First-principles data

Task: estimate the DD-PBE0 on HSE06 geometries result for the point defect C_O in m-zirconia (charge -1, spin 1/2, on the O site with 4 Zr at a mean 2.21 Å, about C1 symmetry, nucleus: Zr with 6 O at 2.05 to 2.31 Å and 1 C at 2.28 Å, 2.28 Å from the atom with the most spin) (remark: this charge is never the stable one; the isotropic part is numerically unsure by about 3 MHz; the isotropic part lacks core polarization).
Answer: ⁹¹Zr isotropic hyperfine coupling constant -82.0 MHz

Task: estimate the PBEsol on HSE06 geometries result for the point defect Fe_Hf in ordered Hf₀.₅Zr₀.₅O₂ (Pc) (polar orthorhombic phase, Hf and Zr in alternate (001) planes, charge -1, spin 5/2, about C1 symmetry, nucleus: Zr with 7 O at 2.02 to 2.29 Å, 3.59 Å from the atom with the most spin) (remark: hardly checked against measurements for such a metal; the isotropic part is numerically unsure by about 3 MHz; the isotropic part lacks core polarization).
Answer: ⁹¹Zr isotropic hyperfine coupling constant -1.82 MHz